First-principles data

## KAgBr2 (Cmcm)
HSEsol results
V/N: 31.3 A^3/atom

## titanium arsenide Ti₂As (I4/mmm)
DFT-r2SCAN results
crystallographic density Dx: 5.94 g/cc
atomisation energy per atom: 5.01 eV atom⁻¹
Fermi-level density of states: 0.60 per eV per atom

## iron titanium oxide FeTiO₃ (P-1)
r2SCAN+U results
crystallographic density Dx: 4.73 g/cc
signed distance to the hull of all other phases (positive above): -17 meV atom⁻¹
experiment: FeTiO3 (R-3): density = 4.72 g/cm³

## rubidium tantalum fluoride RbTaF₆ (R-3)
DFT-r2SCAN results
clamped-ion permittivity ε∞ computed with the r2SCAN functional: 2.12

## rubidium gold bromide RbAu₂Br₇ (P1)
r2SCAN+rVV10 results
net magnetic moment μ: 0.00 μB/atom

## Cs-Hg-Sn compound Cs₂HgSn (P3₁21)
DFT-r2SCAN results
E_form: -0.26 eV atom⁻¹

## FeO₅S (P4/n)
DFT-r2SCAN results
E_form: -1.26 eV atom⁻¹

## LaCuSeS (Pnma)
DFT-PBE results
net magnetic moment μ: 0.00 μB/atom

## cesium zinc cobalt oxide Cs₂ZnCoO₄ (I-4)
DFT-r2SCAN results
calculated band-gap energy: 1.35 eV

## CoIBr (I2₁2₁2₁)
PBE0 results
largest atom-resolved magnetic moment: 2.59 μ_B
μ0M: 0.00 T
magnetic energy difference ΔE = E_other − EFM (lowest-energy other order): -26 meV per magnetic atom

## lithium scandium titanium oxide LiScTiO₄ (Pmc2₁)
DFT-HSE06 results
calculated band-gap energy: 4.60 eV

## P₄O₈ (C2/c), scheme: MBD, parts: molecules
HSE06+MBD (on r2SCAN+D4's structures) results
HSE06+MBD lattice energy: 95.9 kJ mol⁻¹